According to DFT (r2SCAN), Cu13Li3 (Amm2, orthorhombic) has an incompressibility of 118 GPa.
According to DFT (r2SCAN), TiCaGeO5 (C2/c, monoclinic) has an incompressibility of 123 GPa.
According to DFT (r2SCAN), Ni3Co7 (Amm2, orthorhombic) has an incompressibility of 225 GPa.
At the DFT (r2SCAN) level, Be3Fe2B (R-3m, rhombohedral) shows an incompressibility of 185 GPa.
At the DFT (r2SCAN) level, GaFe3Ge2 (P6/mmm, hexagonal) shows an incompressibility of 127 GPa.
At the DFT (r2SCAN) level, tricalcium uranate (R-3, rhombohedral) shows an incompressibility of 103 GPa.
According to DFT (r2SCAN), Y3Pt2Zn3 (Cmcm) has an incompressibility of 92 GPa.
At the DFT (r2SCAN) level, PdSr3Li (P-1, triclinic) shows an incompressibility of 18 GPa.